{"formula": "hexagonal Hf₂Ni₁₂P₇", "sg": "P-6, no. 174", "case": "Ta_Hf center (15-fold site), 1 in 4", "xc": "AM05", "density of electronic states g(E) within roughly 0.4 eV on either side of the Fermi level [states/eV per atom]": 0.474}
{"formula": "monoclinic Ca₃Ir₂Si₄", "sg": "C2/m, no. 12", "case": "Ir_Si⁰ center (next to 3 Ir), 27-atom cell", "xc": "HSE", "density of electronic states g(E) within roughly 0.4 eV on either side of the Fermi level [states/eV per atom]": 0.350}
{"formula": "tetragonal MnFeCo₂", "sg": "P4/mmm, no. 123", "xc": "r²SCAN", "density of electronic states g(E) within roughly 0.4 eV on either side of the Fermi level [states/eV per atom]": 0.506, "spin polarization P close to the Fermi level [%]": 20.94, "maximum site-projected spin moment [μB]": 3.170}
{"formula": "tetragonal CaBi", "sg": "P4/mmm, no. 123", "case": "Cᵢ⁰ center, 32-atom cell", "xc": "HISS", "remark": "doubtful", "density of electronic states g(E) within roughly 0.4 eV on either side of the Fermi level [states/eV per atom]": 0.276}
{"formula": "hexagonal Pt₂Sn₃", "sg": "P6₃/mmc, no. 194", "xc": "WC", "density of electronic states g(E) within roughly 0.4 eV on either side of the Fermi level [states/eV per atom]": 0.343}
{"formula": "triclinic Sr₅RhAg₂", "sg": "P-1, no. 2", "xc": "r²SCAN", "density of electronic states g(E) within roughly 0.4 eV on either side of the Fermi level [states/eV per atom]": 0.598}
{"formula": "orthorhombic CoNiSi", "sg": "Pnma, no. 62", "xc": "HSE", "density of electronic states g(E) within roughly 0.4 eV on either side of the Fermi level [states/eV per atom]": 0.530}
{"formula": "orthorhombic Sn₃Si₇", "sg": "Imm2, no. 44", "case": "V_Sn⁰ center (site 1 of 3), 30-atom cell", "xc": "HISS", "density of electronic states g(E) within roughly 0.4 eV on either side of the Fermi level [states/eV per atom]": 0.043}
{"formula": "rhombohedral Mn₄Co₃", "sg": "R-3, no. 148", "case": "Cr_Mn center (next to 6 Co and 2 Mn), 1 in 16", "xc": "GGA-PBEsol", "remark": "doubtful", "density of electronic states g(E) within roughly 0.4 eV on either side of the Fermi level [states/eV per atom]": 0.875, "spin polarization P close to the Fermi level [%]": 57.25, "total spin magnetic moment of the cell [μB]": 50.05, "maximum site-projected spin moment [μB]": 2.738}
{"formula": "trigonal TiTa₅Al₂C₄", "sg": "P-3m1, no. 164", "xc": "GGA-PBEsol", "density of electronic states g(E) within roughly 0.4 eV on either side of the Fermi level [states/eV per atom]": 0.245}
{"formula": "TaW", "sg": "P4/nmm", "case": "Sc substituting for Ta, 1 in 16", "xc": "r²SCAN+SOC", "density of electronic states g(E) within roughly 0.4 eV on either side of the Fermi level [states/eV per atom]": 0.761}
{"formula": "orthorhombic NbMo₃S₄Se₄", "sg": "Pmm2, no. 25", "case": "Te_Se center (next to 3 Mo), 1 in 8", "xc": "rVV10", "density of electronic states g(E) within roughly 0.4 eV on either side of the Fermi level [states/eV per atom]": 0.374}